{"formula": "anticotunnite Mg2Ge", "case": "+1.6% biaxial strain in (001), no Poisson relaxation", "xc": "GGA-PBEsol", "density of states N(E) averaged over approximately E_F ± 0.4 eV [states/eV per atom]": 0.223, "strain energy per atom [meV per atom]": 3.888, "average in-plane stress (tensile positive) [GPa]": 1.886}
{"formula": "TiCr2NbO8", "sg": "C222", "case": "at 1.5 GPa", "xc": "vdW-DF-cx", "density of states N(E) averaged over approximately E_F ± 0.4 eV [states/eV per atom]": 0.284, "spin polarization around the Fermi energy [%]": 98.66, "max. atomic spin moment m_s [μ_B]": 2.337}
{"formula": "trigonal La6Co2Pd", "sg": "P-31m, no. 162", "case": "P-31m ordering, 67% unlike pairs", "xc": "HSE", "density of states N(E) averaged over approximately E_F ± 0.4 eV [states/eV per atom]": 0.825}
{"formula": "monoclinic Ge4Si5C3", "sg": "Cm, no. 8", "case": "at 4 GPa", "xc": "r²SCAN", "density of states N(E) averaged over approximately E_F ± 0.4 eV [states/eV per atom]": 0.272}
{"formula": "CoPd2NiSi4", "sg": "Pm", "xc": "GGA-PBEsol", "density of states N(E) averaged over approximately E_F ± 0.4 eV [states/eV per atom]": 0.284}
{"formula": "tetragonal Ti6ZnSn", "sg": "P4/mmm, no. 123", "xc": "r²SCAN", "density of states N(E) averaged over approximately E_F ± 0.4 eV [states/eV per atom]": 1.222}
{"formula": "Fe2Pd9Bi", "sg": "I4/mmm", "case": "at 2.5 GPa", "xc": "GGA-PBEsol", "remark": "not the ground state", "density of states N(E) averaged over approximately E_F ± 0.4 eV [states/eV per atom]": 0.899, "spin polarization around the Fermi energy [%]": -46.31, "max. atomic spin moment m_s [μ_B]": 3.376}
{"formula": "monoclinic Ni4Co4Si3Ge", "sg": "Pm, no. 6", "case": "using the Pt4Co4Si3Ge cell parameters", "xc": "r²SCAN", "density of states N(E) averaged over approximately E_F ± 0.4 eV [states/eV per atom]": 0.586, "spin polarization around the Fermi energy [%]": -30.52, "max. atomic spin moment m_s [μ_B]": 1.574}
{"formula": "monoclinic La8Sb3As2S3", "sg": "C2/m, no. 12", "case": "+0.5% [001] uniaxial strain", "xc": "r²SCAN", "density of states N(E) averaged over approximately E_F ± 0.4 eV [states/eV per atom]": 0.374, "strain energy per atom [meV per atom]": 0.192, "uniaxial stress (tension positive) [GPa]": 0.410}
{"formula": "trigonal Hf3PtSe8", "sg": "P-3m1, no. 164", "case": "-4.5% biaxial strain in (0001), no Poisson relaxation", "xc": "DFT-LDA", "density of states N(E) averaged over approximately E_F ± 0.4 eV [states/eV per atom]": 0.180}
{"formula": "ReSnTeS2Se", "sg": "Cm", "xc": "OFR2", "density of states N(E) averaged over approximately E_F ± 0.4 eV [states/eV per atom]": 0.407}
{"formula": "tetragonal Mg8Ag6AlSn", "sg": "I4/mmm, no. 139", "xc": "r²SCAN+SOC", "density of states N(E) averaged over approximately E_F ± 0.4 eV [states/eV per atom]": 0.289}
{"formula": "Pb3Zn3S2Te4", "sg": "P4mm", "case": "on the lattice of Pb3Cd3S2Te4", "xc": "WC", "density of states N(E) averaged over approximately E_F ± 0.4 eV [states/eV per atom]": 0.335}
{"formula": "Sc8C2N2Se3S", "sg": "C2/m", "case": "-4.5% biaxial strain in the (001) plane, other dimensions held", "xc": "r²SCAN", "density of states N(E) averaged over approximately E_F ± 0.4 eV [states/eV per atom]": 0.239, "strain energy per atom [meV per atom]": 71.81, "average in-plane stress (tensile positive) [GPa]": -17.77}
{"formula": "hexagonal Hf3CdC2", "sg": "P63/mmc, no. 194", "case": "(11-20) biaxial strain, ε = +0.8%", "xc": "GGA-PBEsol", "density of states N(E) averaged over approximately E_F ± 0.4 eV [states/eV per atom]": 0.392, "strain energy per atom [meV per atom]": 1.845, "average in-plane stress (tensile positive) [GPa]": 2.413}
{"formula": "trigonal Pt5S3Se6Te", "sg": "P3m1, no. 156", "case": "(0001) biaxial strain, ε = +2.25%", "xc": "rev-vdW-DF2", "density of states N(E) averaged over approximately E_F ± 0.4 eV [states/eV per atom]": 0.295, "strain energy per atom [meV per atom]": 10.81, "average in-plane stress (tensile positive) [GPa]": 3.859}